First-principles data

DFT (PBEsol) run on Bi₂SnZn (I4̄2d, no. 122) finished: volume = 34.1 Å³ per atom
HISS run on HfAl₂SrO₆ (R3, no. 146) finished: volume = 10.4 Å³ per atom
HSE06+D3(BJ) run on Mo₃ZrS₆Te₂ (P3m1, no. 156) finished: volume = 19.1 Å³ per atom
r2SCAN meta-GGA run on MoNbTa₂C₃ (R3m, no. 160) finished: volume = 12.1 Å³ per atom